Task: estimate the SCAN result for Hᵢ× in orthorhombic Mg₃Rb₂GeP₄ (C222, #21) (30-atom cell, from the pure elements) (remark: doubtful: it includes the strain energy of another functional's geometry).
Answer: formation energy 0.78 eV

Task: estimate the GGA-PBEsol result for the (110) surface of Sr2SnS3 (C2/c) (10.8 Å film).
Answer: ionization potential 4.09 eV

Task: estimate the HSE result for V_Au× (site 1 of 3) in monoclinic CaAu₆Zn₆ intermetallic (C2/m, #12) (26-atom cell).
Answer: density of states within about 0.4 eV of the Fermi level 0.269 states/eV per atom

Q: What does HSE give for La4Ru4SnGeSi2 (I4mm)?
A: The calculated band gap is 0.00 eV.

Task: estimate the GGA-PBEsol result for Zr3Ni4Si2 (P31m).
Answer: density of states within about 0.4 eV of the Fermi level 0.796 states/eV per atom

Q: What does PBEsol+SOC give for the (111) surface of NbW (Fd-3m) (18.5 Å film)?
A: The surface energy is 3.21 J/m2.

Task: estimate the DFT-LDA result for hexagonal IrCo₆ intermetallic (P-6m2, #187).
Answer: density of states within about 0.4 eV of the Fermi level 1.099 states/eV per atom, spin polarisation near the Fermi level -27.77 % and largest spin moment on one atom 1.680 μB

Q: What does GGA-PBEsol give for V_F× in cubic rubidium sodium ruthenium fluoride (Rb₂NaRuF₆) (Fm-3m, #225) (30-atom cell, from the pure elements)?
A: The formation energy is 4.80 eV.

Q: What does MACE-MPA-0 (machine-learned potential) give for Rh_Zn in ilmenite-type zinc metagermanate (R-3, #148) (1 in 8)?
A: The substitution energy is 2.79 eV.

Task: estimate the MACE-MPA-0+D3(BJ) (machine-learned potential) result for Mg2Zn3O5 (C2).
Answer: formation energy -2.08 eV/atom

Q: What does r2SCAN+D3(BJ) give for Bi_S (site 1 of 4) in orthorhombic niobium molybdenum vanadium sulfide (Nb₂MoVS₈) (Imm2, #44) (1 in 16)?
A: The lattice constant a is 3.254 Å, the lattice constant b is 24.72 Å, the lattice constant c is 5.649 Å, the mean distance from the doped site to its 3 nearest neighbours is 2.971 Å and the change in volume per atom is 2.049 %.

Q: What does HISS+SOC give for a (100)-oriented surface of tetragonal Cd₅S₄Se (I-4, #82) (13.9 Å film) (remark: doubtful: it includes the strain energy of another functional's geometry)?
A: The surface energy is 0.82 J/m2.